Computed values

* AgBSe2 in Cm: r2SCAN+rVV10 ΔE(VB1–VB2) 0.23 eV
* RhPTe in No. 14: r²SCAN ΔE(VB1–VB2) 0.69 eV
* Tl2GaPaCl8 in P2/m: r2SCAN+rVV10 ΔE(VB1–VB2) 0.42 eV
* La2Zr2O5Te2 in No. 139: r2SCAN+rVV10 ΔE(VB1–VB2) 0.00 eV
* Cs3Er(PO4)2 in P-3m1: r²SCAN ΔE(VB1–VB2) 0.00 eV
* K3Nd2HoO6 in No. 12: r²SCAN ΔE(VB1–VB2) 0.00 eV
* RbLuBeSe3 in Cmcm: r2SCAN+rVV10 ΔE(VB1–VB2) 0.05 eV
* Pb(AsF6)F in No. 2: r2SCAN+rVV10 ΔE(VB1–VB2) 0.52 eV
* Rb2CuAuH6 in No. 139: r²SCAN ΔE(VB1–VB2) 0.87 eV
* LiBiGe2O6 in C2/c: r²SCAN ΔE(VB1–VB2) 0.08 eV
* AgTeOF3 in No. 86: r²SCAN ΔE(VB1–VB2) 0.00 eV
* calcite-type cadmium carbonate: r²SCAN ΔE(VB1–VB2) 0.31 eV
* WMo2Se2S4 in No. 187: r2SCAN+rVV10 ΔE(VB1–VB2) 0.21 eV
* C15H8O7S in No. 2: r2SCAN+rVV10 ΔE(VB1–VB2) 0.00 eV
* MgCdSn2As4 in No. 82: r2SCAN+rVV10 ΔE(VB1–VB2) 0.00 eV
* KGeNbO5 in No. 15: r²SCAN ΔE(VB1–VB2) 0.04 eV
* trigonal selenium: r2SCAN+rVV10 ΔE(VB1–VB2) 0.26 eV
* KBiP4O12 in P21: r²SCAN ΔE(VB1–VB2) 0.02 eV
* Sr2RhH5 in No. 107: r²SCAN ΔE(VB1–VB2) 2.06 eV
* Cs2LiTlCl6 in No. 225: r2SCAN+rVV10 ΔE(VB1–VB2) 0.00 eV
* LiVRhGa in No. 216: r²SCAN ΔE(VB1–VB2) 1.96 eV
* Cs3Ho2Br9 in R-3c: r2SCAN+rVV10 ΔE(VB1–VB2) 0.06 eV
* KNa2AlO3 in No. 62: r²SCAN ΔE(VB1–VB2) 0.00 eV
* CaLaAgTe3 in No. 11: r2SCAN+rVV10 ΔE(VB1–VB2) 0.14 eV
* La3TaO7 in P-1: r²SCAN ΔE(VB1–VB2) 0.00 eV
* CuCdAlS3 in No. 8: r²SCAN ΔE(VB1–VB2) 0.35 eV
* Rb2OsO2Cl4 in I4/mmm: r2SCAN+rVV10 ΔE(VB1–VB2) 1.37 eV
* Na2Ga3Sb3 in Pnma: r2SCAN+rVV10 ΔE(VB1–VB2) 0.11 eV
* LiZnRhF6 in No. 102: r²SCAN ΔE(VB1–VB2) 0.00 eV
* LiBeH3 in No. 2: r²SCAN ΔE(VB1–VB2) 0.12 eV
* LaNiI in No. 164: r2SCAN+rVV10 ΔE(VB1–VB2) 0.68 eV
* MgNbRuAl in F-43m: r²SCAN ΔE(VB1–VB2) 0.00 eV